Crystal & Space group & Functional & Superconducting temperature by anisotropic Eliashberg theory, with spin-orbit coupling [K] \\
\hline
ThBi & Fm-3m & anisotropic Eliashberg theory in PBEsol, with spin-orbit coupling & 0.2 \\
Hg₂KTl₂ & I4/mmm & anisotropic Eliashberg theory in PBEsol, with spin-orbit coupling & 3.5 \\
B2 MgTl & Pm3̄m & anisotropic Eliashberg theory in PBEsol, with spin-orbit coupling & 2.0 \\